First-principles data

formula & system & theory & remark & total energy relative to the ferroelectric orthorhombic (Pca2_1) film [meV per formula unit] \\
\hline
La,Ta-codoped polar orthorhombic Hf0.5Zr0.5O2 (Pca2₁) with 6.25% La and 6.25% Ta on the cation sites & Hf14Zr14La2Ta2O64 SQS supercell, one configuration, matched to the polar phase's (001) plane at +2% biaxial strain, own lowest-energy orientation & DFT-LDA & not checked against measurements & -9.4 \\
magnesium-doped ZrO2 in the polar Pca2_1 phase, Mg on 6.25% of cation sites with compensating V_O on 3.12% of O sites & Zr30Mg2O62 SQS supercell, one configuration, matched to the polar phase's (001) plane at +2% biaxial strain, own lowest-energy orientation & r²SCAN+rVV10 & not checked against measurements & -15.1 \\
strontium-doped ZrO2 in the polar Pca2_1 phase, Sr on 6.25% of cation sites with compensating V_O on 3.12% of O sites & Zr30Sr2O62 SQS supercell, one configuration, matched to the polar phase's (111) plane at -2% biaxial strain, own lowest-energy orientation & r²SCAN+rVV10 & not checked against measurements & 0.0 \\
La-doped m-HfO2 (P21/c), 6.25 cat% La, with 1.56% compensating O vacancies & Hf30La2O63 SQS supercell, one configuration, matched to the polar phase's (001) plane at -2% biaxial strain, own lowest-energy orientation & HSE06 on r²SCAN+rVV10 geometries & not checked against measurements & -26.2 \\
barium-doped Hf0.5Zr0.5O2 in the polar Pca2_1 phase, Ba on 6.25% of cation sites with compensating V_O on 3.12% of O sites & Hf15Zr15Ba2O62 SQS supercell, one configuration, matched to the polar phase's (111) plane at +2% biaxial strain, own lowest-energy orientation & r2SCAN meta-GGA & not checked against measurements; the polar phase is strongly distorted; the best-oriented polar phase is strongly distorted & 0.0 \\
Be-doped m-Hf0.5Zr0.5O2 (P21/c), 3.12 cat% Be, with 1.56% compensating O vacancies & Zr16Hf15BeO63 SQS supercell, one configuration, matched to the polar phase's (111) plane at +2% biaxial strain, own lowest-energy orientation & r²SCAN+rVV10 & not checked against measurements & -24.9 \\
Al-Ta co-doped Pbcn Hf0.5Zr0.5O2 (6.25 cat.% Al, 6.25 cat.% Ta) & Hf14Zr14Al2Ta2O64 SQS supercell, one configuration, matched to the polar phase's (001) plane at -2% biaxial strain, own lowest-energy orientation & DFT (PBEsol) & not checked against measurements & 12.8 \\
antipolar orthorhombic Pbca ZrO2 & on a (101) polar-phase template at +1% epitaxial strain, each phase in its own minimum-energy orientation & DFT-LDA & not checked against measurements & -9.9 \\
scandium-doped HfO2 in the polar Pca2_1 phase, Sc on 6.25% of cation sites with compensating V_O on 1.56% of O sites & Hf30Sc2O63 SQS supercell, one configuration, matched to the polar phase's (111) plane at +2% biaxial strain, own lowest-energy orientation & r2SCAN meta-GGA & not checked against measurements & 0.0 \\
zinc-doped Hf0.5Zr0.5O2, antipolar orthorhombic phase (Pbca), 3.12% of cation sites doped, 1.56% of oxygen sites vacant as compensation & Zr16Hf15ZnO63 SQS supercell, one configuration, matched to the polar phase's (111) plane at 0% biaxial strain, own lowest-energy orientation & r2SCAN meta-GGA & not checked against measurements & -6.7 \\
Ga-doped m-ZrO2 (P21/c), 6.25 cat% Ga, with 1.56% compensating O vacancies & Zr30Ga2O63 SQS supercell, one configuration, matched to the polar phase's (001) plane at 0% biaxial strain, own lowest-energy orientation & DFT-LDA & not checked against measurements & -24.9 \\
lanthanum-doped ZrO2, antipolar orthorhombic phase (Pbca), 6.25% of cation sites doped, 1.56% of oxygen sites vacant as compensation & Zr30La2O63 SQS supercell, one configuration, matched to the polar phase's (111) plane at 0% biaxial strain, own lowest-energy orientation & r²SCAN+rVV10 & not checked against measurements & -6.6 \\
tetragonal (P42/nmc) HfO2 with Gd on 6.25% of the cation sites and compensating vacancies on 1.56% of the O sites & clamped to the polar phase's (111) plane at +1% biaxial strain, in its own lowest orientation, one quasi-random Hf30Gd2O63 cell & r²SCAN+rVV10 & this method missed its lab check; the tetragonal cell is distorted, and is tetragonal only on average & 28.4 \\
t-Hf0.5Zr0.5O2:Sr (P42/nmc) with 3.12% Sr on the cation sublattice and 1.56% charge-compensating V_O on the O sublattice & Zr16Hf15SrO63 SQS supercell, one configuration, matched to the polar phase's (111) plane at +1% biaxial strain, own lowest-energy orientation & r2SCAN meta-GGA & the same calculation in r2SCAN+rVV10 missed its lab check & 34.8 \\
Be-doped m-ZrO2 (P21/c), 3.12 cat% Be, with 1.56% compensating O vacancies & Zr31BeO63 SQS supercell, one configuration, matched to the polar phase's (001) plane at +2% biaxial strain, own lowest-energy orientation & r2SCAN meta-GGA & not checked against measurements & -84.8 \\
tetragonal ZrO2 (P42/nmc) doped with nitrogen on 3.12% of the anion sites, charge-balanced by oxygen vacancies on 1.56% of the O sites & lattice-matched to the (001) plane of the polar phase at 0% biaxial strain, in its own lowest-energy orientation, Zr32O61N2 supercell & DFT-LDA & the same calculation in r2SCAN+rVV10 missed its lab check & 9.1 \\
t-Hf0.5Zr0.5O2:La (P42/nmc) with 12.5% La on the cation sublattice and 3.12% charge-compensating V_O on the O sublattice & Hf14Zr14La4O62 SQS supercell, one configuration, matched to the polar phase's (001) plane at 0% biaxial strain, own lowest-energy orientation & DFT (PBEsol) & the same calculation in r2SCAN+rVV10 missed its lab check; the tetragonal cell is distorted, and is tetragonal only on average & -16.0 \\
t-ZrO2:Ca (P42/nmc) with 6.25% Ca on the cation sublattice and 3.12% charge-compensating V_O on the O sublattice & Zr30Ca2O62 SQS supercell, one configuration, matched to the polar phase's (001) plane at +2% biaxial strain, own lowest-energy orientation & r²SCAN+rVV10 & this method missed its lab check; the polar phase is strongly distorted; the tetragonal cell is distorted, and is tetragonal only on average & 10.2 \\
antipolar o-ZrO2 (Pbca) with uncompensated V_O on 1.56% of O sites & lattice-matched to the (111) plane of the polar phase at -2% biaxial strain, in its own lowest-energy orientation, Zr32O63 supercell & r²SCAN+rVV10 & not checked against measurements & -21.7 \\
(Al, Ta) co-doped monoclinic HfO2 (P21/c) with 6.25% Al and 6.25% Ta on the cation sites & Hf28Al2Ta2O64 SQS supercell, one configuration, matched to the polar phase's (001) plane at -2% biaxial strain, own lowest-energy orientation & HSE06 on r²SCAN+rVV10 geometries & not checked against measurements & -60.1 \\
polar orthorhombic (Pca21) HfO2 with Be on 3.12% of the cation sites and compensating vacancies on 1.56% of the O sites & clamped to the polar phase's (001) plane at +2% biaxial strain, in its own lowest orientation, one quasi-random Hf31BeO63 cell & DFT (PBEsol) & not checked against measurements & -4.3 \\
polar orthorhombic (Pca21) ZrO2 with Ti on 12.5% of the cation sites & Zr28Ti4O64 SQS supercell, one configuration, matched to the polar phase's (001) plane at -2% biaxial strain, own lowest-energy orientation & r2SCAN meta-GGA & not checked against measurements & -6.4 \\
calcium-doped HfO2 in the polar Pca2_1 phase, Ca on 6.25% of cation sites with compensating V_O on 3.12% of O sites & Hf30Ca2O62 SQS supercell, one configuration, matched to the polar phase's (111) plane at -2% biaxial strain, own lowest-energy orientation & r²SCAN+rVV10 & not checked against measurements & 0.0 \\
polar orthorhombic (Pca21) HfO2 with Ti on 6.25% of the cation sites & Hf30Ti2O64 SQS supercell, one configuration, matched to the polar phase's (001) plane at 0% biaxial strain, own lowest-energy orientation & r²SCAN+rVV10 & not checked against measurements & 0.0 \\
antipolar orthorhombic (Pbca) ZrO2 with La on 6.25% of the cation sites and Nb on 6.25% of the cation sites & clamped to the polar phase's (001) plane at -2% biaxial strain, in its own lowest orientation, one quasi-random Zr28La2Nb2O64 cell & HSE06 on r²SCAN+rVV10 geometries & not checked against measurements & -29.0 \\
monoclinic (P21/c) ZrO2 with Sn on 6.25% of the cation sites & clamped to the polar phase's (111) plane at +2% biaxial strain, in its own lowest orientation, one quasi-random Zr30Sn2O64 cell & DFT-LDA & not checked against measurements & -9.0 \\
antipolar orthorhombic Pbca Hf0.5Zr0.5O2 & Hf16Zr16O64 SQS supercell, one configuration, matched to the polar phase's (011) plane at -3% biaxial strain, own lowest-energy orientation & DFT-LDA & not checked against measurements & -16.8 \\
orthorhombic (oIII, Pca2_1) HfO2 with 1.56% of its oxygen sites left vacant without charge compensation & lattice-matched to the (001) plane of the polar phase at 0% biaxial strain, in its own lowest-energy orientation, Hf32O63 supercell & r2SCAN meta-GGA & not checked against measurements & 0.0 \\
lanthanum-doped HfO2 in the polar Pca2_1 phase, La on 12.5% of cation sites with compensating V_O on 3.12% of O sites & Hf28La4O62 SQS supercell, one configuration, matched to the polar phase's (001) plane at +2% biaxial strain, own lowest-energy orientation & DFT-LDA & not checked against measurements; the polar phase is strongly distorted & -13.0 \\
yttrium-doped ZrO2, antipolar orthorhombic phase (Pbca), 12.5% of cation sites doped, 3.12% of oxygen sites vacant as compensation & Zr28Y4O62 SQS supercell, one configuration, matched to the polar phase's (001) plane at +2% biaxial strain, own lowest-energy orientation & r²SCAN+rVV10 & not checked against measurements; a more distorted form of the stress-free polar phase is lower & -30.4 \\
Ce-substituted ZrO2 (monoclinic, P21/c) with a Ce cation fraction of 6.25% & Zr30Ce2O64 SQS supercell, one configuration, matched to the polar phase's (111) plane at +1% biaxial strain, own lowest-energy orientation & r²SCAN+rVV10 & not checked against measurements & 27.8 \\